When the monocation [Mn(OH)2(H2O)4]⁺ in water solution (oct., mult. = 5) is calculated with B3LYP-D4/C-PCM with no outer waters, the length of the Mn–O(H) bond is 1.849 Å, the r_min(Mn–O_water) is 2.139 Å and the maximum Mn–O distance to coordinated water is 2.171 Å.